First-principles data

DFT (r2SCAN) gives the (10-10) surface of HfCoGa (space group P-62m) (ending in half a plane of HfCoGa over Ga) an E$_{surf}$ of 2.22 J/m2.

DFT (r2SCAN) predicts that the (101) facet of Al$_{2}$Mg (space group I4$_{1}$/amd) (Mg-terminated, with Al, Mg and Al beneath) has an E$_{surf}$ of 0.94 J/m2.

DFT (r2SCAN) gives the (100) facet of ZnRh$_{3}$W$_{2}$ (space group P4/mmm) (terminated by a half layer of Rh, with W$_{2}$Zn beneath) an E$_{surf}$ of 2.79 J/m2.

r²SCAN+rVV10 gives the (20-1) facet of SnAg$_{2}$SrSe$_{2}$S$_{2}$ (space group C2) (terminated by a half layer of Sr, with S beneath) an E$_{surf}$ of 0.52 J/m2.